Within r2SCAN meta-GGA, hexagonal Ti6GaPb in P-6m2, no. 187 is found to have a DOS near EF (about ±0.4 eV) of 1.054 states/eV per atom.

Arsenic at the sulfur position (As_{S}) (4-fold site) in orthorhombic AgTaS3 in Cmcm, no. 63 (1 out of 18) was studied in AM05, where its DOS near EF (about ±0.4 eV) equals 0.147 states/eV per atom.

Within r2SCAN meta-GGA, trigonal SnGe4C in P3m1, no. 156 is found to have a DOS near EF (about ±0.4 eV) of 0.160 states/eV per atom.

Within r2SCAN meta-GGA, a neutral Nb vacancy (site 2 of 2) in Ta2Nb4C3 in C2/m (27-atom cell) is found to have a DOS near EF (about ±0.4 eV) of 0.453 states/eV per atom.